{"compound": "gaseous SeH(OSiMe3)⁻", "system": "doublet, anion of: hydrido(trimethylsiloxo)selenium", "method": "ωB97X-D3(BJ)", "Hirshfeld charge of the selenium atom [e]": -0.29, "partial charge (Hirshfeld) of the lone H on central Se [e]": 0.00, "trimethylsiloxo ligand Hirshfeld charge [e]": -0.71, "Hirshfeld spin population on the Se atom": 0.67, "Hirshfeld spin population on the terminal H atom bonded to the central Se": 0.01, "ligand spin population (Hirshfeld), OSiMe3": 0.32}